Simulation summary

With PBEsol, we obtain for a (110)-oriented tetragonal rutile VO2 surface (thickness t = 12.8 Å) a magnetization M of 0.33 μ_B/atom.